DFT results

- V_O defect in a stack of m-HfO2(010) sandwiched between TiN(001) electrodes, with added O at an areal density of 7.5 nm⁻², distance to the outermost electrode plane 2.1 Å, interface 2, neighbours: 2 Hf, 1 Ti, sheet density 9.4×10¹³ cm⁻²: GGA-PBEsol (remark: one site in one model) Bader electrons gained by the electrode from the defect 0.94
- N substituting for O in a stack of monoclinic HfO2(010) sandwiched between W(110) electrodes with 5.6 extra O atoms/nm², distance to the outermost electrode plane 1.7 Å, interface 1, neighbours: 2 Hf, 2 W, sheet density 9.4×10¹³ cm⁻²: HSE06 hybrid DFT (remark: one site in one model) Bader electrons gained by the electrode from the defect -0.32, qB(N), the net Bader charge -1.63 e
- O vacancy in a stack of orthorhombic Hf0.5Zr0.5O2 between TiN(111) electrodes, 6.8 Å from the surface atomic plane of the electrode at interface 1, on an orthorhombic Hf0.5Zr0.5O2 site coordinated to 1 Hf and 2 Zr, areal concentration 6.3×10¹³ cm⁻²: r2SCAN meta-GGA (remark: one site in one model) Bader electrons gained by the electrode from the defect 0.02, d_min(Zr–Hf) across the vacancy 3.36 angstrom
- substitutional C on the O site in the TaN(001)/m-HfO2(001)/TaN(001) metal–insulator–metal stack, distance to the outermost electrode plane 2.2 Å, interface 1, neighbours: 2 Hf, 1 Ta, sheet density 7.5×10¹³ cm⁻²: HSE06 hybrid DFT (remark: one site in one model; unstable Bader basins) Bader electrons gained by the electrode from the defect -0.65, qB(C), the net Bader charge -1.92 e
- N_O substitution in the TiN(001)/amorphous Al2O3/TiN(001) sandwich containing 5.2 extra O per nm², distance to the outermost electrode plane 1.9 Å, interface 1, neighbours: 2 Al, 1 Ti, sheet density 8.6×10¹³ cm⁻²: r2SCAN meta-GGA (remark: one site in one model) Bader electrons gained by the electrode from the defect -0.23, shortest interatomic distance from the N atom to a bonded neighbor, Ti 1.77 angstrom, qB(N), the net Bader charge -1.81 e
- oxygen vacancy in TiN(001)/amorphous ZrO2/TiN(001) capacitor stack with 5.2 nm⁻² of additional oxygen, in a-ZrO2, 4.1 Å from the outermost atomic plane of the electrode at interface 1, coordinated by 3 Zr, 8.6×10¹³ cm⁻²: HSE06 hybrid DFT (remark: one site in one model; only metastable here) Bader electrons gained by the electrode from the defect 0.70, shortest Zr···Zr distance across the vacancy site 3.83 angstrom
- interstitial O in a heterostructure of monoclinic HfO2(010) between Pt(111) electrodes, separation of 1.9 Å from the electrode's top atomic plane facing interface 2, areal concentration 9.4×10¹³ cm⁻²: LAK (remark: one site in one model; run without spin) Bader electrons gained by the electrode from the defect -0.92, qB(O), the net Bader charge -1.17 e
- interstitial-type O defect in an electrode/dielectric/electrode stack of W(110) and amorphous Al2O3, separation of 1.5 Å from the electrode's top atomic plane facing interface 2, areal concentration 8.8×10¹³ cm⁻²: GGA-PBEsol (remark: one site in one model) Bader electrons gained by the electrode from the defect -1.06, qB(O), the net Bader charge -1.32 e
- interstitial F in a stack of amorphous SiO2 between Mo(110) electrodes with 1.8 more O per nm², interface 1, 5.7 Å from the electrode's outer plane, in the amorphous SiO2 film, 8.9×10¹³ /cm²: LAK (remark: one site in one model) Bader electrons gained by the electrode from the defect -0.53, qB(F), the net Bader charge -0.87 e